DFT results

| Compound | Space group | Case | Method | ²⁷Al quadrupolar coupling constant [MHz] | Voronoi spin population of the atom [electrons] |
|---|---|---|---|---|---|
| alpha-Al2O3 | R-3c | Y on Al's site next to Y on Al's site, charge +1, spin 1/2, about C1 symmetry, nucleus: Al with 6 O at 1.82 to 2.01 Å, 2.01 Å from the atom with the most spin | PBEsol on HSE06 geometries | 5.58 | 0.002 |
| wurtzite aluminum nitride | - | Si_{Al}-Zn_{Al} associate, charge +1, spin 1/2, about C1 symmetry, nucleus: Al with 4 N at 1.86 to 1.92 Å, 1.9 Å from the atom with the most spin | DD-PBE0 on HSE06 geometries | -4.37 | -0.002 |